Within PET-OMat-S (machine-learned potential), NbW4 [I4/m] is found to have a mean atomic volume of 16.5 Å³/atom.

CuMoO6Sr3 [C2/c] was studied in PET-OMat-S (machine-learned potential), where its mean atomic volume equals 15.0 Å³/atom.